First-principles data

C3 Cl2 Nb2 Ti2 (space group No. 164) / vdW-DF3-opt2 / volume 13.4 Å3/atom
Bi2 Cd1 Te4 (space group No. 166) / HSE06 / calculated min. direct gap 0.96 eV
Pb2 Po1 Te1 (space group No. 227) / HSE06 / calculated min. direct gap 0.88 eV
Li1 N2 U1 (space group No. 141) / HSE06 / calculated min. direct gap 2.56 eV
K2 O7 V2 Zn1 (space group No. 15) / r2SCAN+U / magnetic moment 0.00 Bohr magnetons per atom
Ac1 C2 Co1 (space group No. 76) / r2SCAN+rVV10 / magnetic moment 0.00 Bohr magnetons per atom
B4 Tb1 V1 (space group No. 55) / PBEsol / line resistivity at 8 nm linewidth and 300 K (square cross-section) 58.5 micro-ohm cm
LiAl3B8 (space group P6/mmm), spin-orbit: if heavy / r2SCAN / electron-phonon-coupling-weighted log-average phonon energy 56.0 meV / r2SCAN London penetration depth λ$_L$ in the clean limit, including any SOC correction 39 nm / coherence length ξ of the defect-free superconductor from r2SCAN, with any correction for spin-orbit interaction 956 nm / relative spread of the superconducting gap over the Fermi surface (r2SCAN, with any SOC correction) 282 % / λ$_{ep}$⟨(ħω)²⟩ in r²SCAN, including any correction for spin–orbit coupling 2190 meV²
Ge4S5 (space group I4/m) / r2SCAN+rVV10 / magnetic moment 0.00 Bohr magnetons per atom
Ag2 In2 Se3 Te1 (space group No. 5) / r2SCAN+rVV10 / mass per unit volume 5.80 g/cm^3 / energy above the lowest-energy combination of other phases 8 meV/atom / E$_{coh}$ 3.23 eV per atom
Al2CTe (space group I-42d), wavelength: 405, thickness: 400, diameter: 20, bias: 0.8, gap: HSE06, bands: semilocal / AMSET (on r2SCAN's bands) / electron drift mobility in the photodiode 412.1 cm2/V·s / hole mobility in the photodiode 61.8 cm2/V·s
As1 Sc4 Se3 (space group No. 166), spin-orbit: if heavy / phonons alone in r2SCAN, at 300 K / resistivity due to phonon scattering at 300 K, calculated with the r2SCAN functional and any correction for spin-orbit interaction 41.95 micro-ohm cm / conduction-electron mean free path at 300 K calculated with r2SCAN plus any correction for spin-orbit interaction 5.9 nm